{"compound": "4H-silicon carbide", "system": "complex formed by chlorine on the carbon site and arsenic on the silicon site, 4H, q = +1, Cs symmetry", "method": "r²SCAN", "interatomic distance d_Cl–Si from the defect Cl, averaged over 2 adjacent Si atoms [angstrom]": 2.201, "net spin magnetic moment [μB]": 1}